B3PW91 gives MgZn3Mo4O16 (space group C2) (remark: doubtful: it includes the strain energy of another functional's geometry) an enthalpy of mixing ΔH_mix from the P2/c end members ZnMoO4 and MgMoO4 of -0.219 meV atom⁻¹.

r2SCAN+SOC predicts that B substituting for C (B_C) (site 2 of 3) in C5N3Zr8 (space group R-3m) (on 1 of 10 sublattice sites) has a DOS within ~0.4 eV of EF of 0.222 states/eV per atom.

r2SCAN-L predicts that Y substituting for Zr (Y_Zr) (6-fold site) in AlC2Zr3 MAX phase (on 1 of 18 sublattice sites) has a DOS within ~0.4 eV of EF of 0.309 states/eV per atom.

DFT (PBEsol) predicts that Ti substituting for Hf (site 2 of 2) in Hf2Pt3Ni3 (space group P63/mmc) (1 in 12) has a substitution energy E_sub of 0.50 eV.

HSE12 predicts that Pt5Rh(100) surface (space group Cmmm) (7.8 Å thin film) has a DOS within ~0.2 eV of EF of 0.853 states/eV per atom.

PET-OMat-S (machine-learned potential) gives C2Hf3N3Ti2(010) surface (space group Imm2) (8.9 Å thin film) a γ_surf of 1.23 J/m².

r2SCAN meta-GGA gives MgTaIrZn (space group F-43m) an enthalpy of formation of -0.37 eV atom⁻¹.

r2SCAN meta-GGA predicts that scandium antimonide(11-20) surface (space group P63/mmc) (8.2 Å thin film) has a γ_surf of 1.02 J/m².

r2SCAN meta-GGA gives Ge3Si3Sn2 (space group Amm2) an a-axis length of 4.111 Å, a unit-cell edge length b of 8.197 Å and a cell length c of 11.66 Å.

r2SCAN+rVV10 predicts that InNiO3 (space group R3c) has a maximum atom-resolved spin moment of 0.997 Bohr magnetons.

sX-LDA predicts that cesium magnesium iodide (space group P63/mmc) has a calculated lowest direct bandgap of 3.704 eV. Experiment gives CsMgI3 (P63/mmc) a band gap of 4.8 eV (CsNiCl3 type, approximate value).

optPBE-vdW gives a neutral In vacancy defect (Vac_In) (site 4 of 5) in As3GaIn5Sb3 (space group P3m1) (36-site supercell) a calculated energy separation between the highest filled and lowest empty states of 0.000 eV.

HISS gives AgLaPdSn2(100) surface (space group P4/nmm) (6.8 Å thin film) a work function φ of 3.94 eV.

r2SCAN+rVV10 predicts that RbSe2Ti (space group C2/c) has a maximum atom-resolved spin moment of 0.855 Bohr magnetons.

TASK gives InSbSe2 (space group R-3m) a calculated band gap Eg of 0.00 eV.

HSE06 hybrid DFT gives the (11-20) surface of Sr2P (space group R-3m) (8.8 Å film) (remark: doubtful: it includes the strain energy of another functional's geometry) a γ_surf of 0.58 J/m².

r2SCAN meta-GGA predicts that As substituting for P (As_P) in PSe2Sr4 (space group Cmcm) (on 1 of 6 sublattice sites) has an a-axis length of 4.355 Å, a unit-cell edge length b of 14.38 Å, a cell length c of 14.70 Å, a mean distance between the dopant and its 6 nearest neighbours of 3.226 Å and a ΔV/V (per-atom volumes) of 0.384 %.

HISS gives Al2Ga3P4Sb(010) surface (space group Cm) (3.9 Å thin film) a calculated band gap Eg of 2.75 eV.

r2SCAN+rVV10 gives CN2Nb2V (space group P3m1) a DOS within ~0.4 eV of EF of 0.414 states/eV per atom.

N12 predicts that a neutral O interstitial in Hf3SnSe8 (space group P2/m) (24-atom cell, from the pure elements) (remark: doubtful: it includes the strain energy of another functional's geometry) has a formation enthalpy of -1.92 eV.

r2SCAN+D3(BJ) predicts that AgGa2La2 (space group P4/mbm) has a DOS within ~0.2 eV of EF of 0.851 states/eV per atom.

DD-r2SCANH gives a neutral Sr vacancy defect (Vac_Sr) in Ge2O5Sr (space group P-1) (48-site supercell) (remark: doubtful: a hybrid seldom loses a moment, so this one has probably kept a false state from its start) a calculated largest energy gap near the Fermi level of 3.231 eV, a calculated energy separation between the highest filled and lowest empty states of 3.231 eV, a total spin magnetic moment of the cell of 0.000 Bohr magnetons and a maximum atom-resolved spin moment of 0.823 Bohr magnetons.

PBEsol+DMFT predicts that a neutral Ti vacancy in Ti2FeIr (space group P4/mmm) (32-atom cell) has a largest local d moment surviving at long times in the paramagnet of 0.541 Bohr magnetons and a maximum instantaneous local moment of a d shell of 1.750 Bohr magnetons.

DFT-LDA gives Ir substituting for Rh (Ir_Rh) (site 2 of 2) in AgLa8Rh5 (space group I-4) (on 1 of 10 sublattice sites) a DOS within ~0.4 eV of EF of 0.645 states/eV per atom.

WC predicts that Ca substituting for Ag (Ca_Ag) in silver tetracyanoborate (space group P-43m) (on 1 of 4 sublattice sites) has a total spin magnetic moment of the cell of 1 Bohr magnetons and a maximum atom-resolved spin moment of 0.064 Bohr magnetons.

DFT-LDA predicts that Cu substituting for vanadium (Cu_V) in alpha-vanadium pentoxide (space group Pmmn) (on 1 of 8 sublattice sites) has a calculated largest energy gap near the Fermi level of 0.788 eV and a calculated energy separation between the highest filled and lowest empty states of 0.000 eV. Experiment gives undoped V2O5 (Pmmn) a band gap of 2.23 eV.

rVV10 gives Bi3InSb2Te9 (space group Cm) an enthalpy of formation of -0.19 eV atom⁻¹.

AM05 predicts that Ru substituting for Fe (Ru_Fe) in Fe2MnNi2 (space group R-3m) (on 1 of 14 sublattice sites) has a DOS within ~0.4 eV of EF of 1.277 states/eV per atom, a spin polarization ratio near the Fermi energy of -22.52 % and a maximum atom-resolved spin moment of 2.998 Bohr magnetons.

HSE06 hybrid DFT predicts that V2CrB6 (space group P6/mmm) has a calculated band gap Eg of 0.00 eV.

r2SCAN meta-GGA predicts that Ca4ZnSn2 (space group R-3m) has an a-axis length of 5.335 Å and a cell length c of 26.08 Å.

HSE06 hybrid DFT predicts that a neutral Y vacancy defect (Vac_Y) in Ga4La3Y (space group P4/mmm) (32-site supercell) has a DOS within ~0.4 eV of EF of 0.500 states/eV per atom.

HSE06 hybrid DFT gives Ni5PdPt4(101) surface (space group P4/mmm) (10.6 Å thin film) a calculated band gap Eg of 0.00 eV.